DFT results

Crystal & Case & Theory & Remark & Change in the same atom's Ru 3d binding energy on introducing the defect [eV] \\
\hline
amorphous SiO2 capacitor with Ru(0001) electrodes and 1.1 excess O atoms per nm² & Ru atom (bonded to 1 O at 1.93 Å and 9 Ru at 2.55 to 2.75 Å; bonded to the added O; 4.1 Å into the electrode from the electrode's other outer plane) at interstitial O (3.5 Å into the electrode from the electrode's outer plane) in a stack & r²SCAN ΔSCF & atoms' shifts narrowly missed their lab check; one small model of the interface & 0.21 \\